Computed values

* clean (001)-oriented monoclinic HfO2 surface, surface Hf atom (bonded to 6 O; 0.8 Å below the adsorbate-free surface's top heavy atom) beside intact adsorbed SiMe2(NMe2)2, at a coverage of 0.95/nm²: r2SCAN on r2SCAN+rVV10 geometries (remark: the surface is metastable, as it has a lower form; a bond of the surface opens) ground-state q_Bader(Hf) 2.63 e, Q_Bader of Hf (final state, incl. core-hole charge) 2.75 e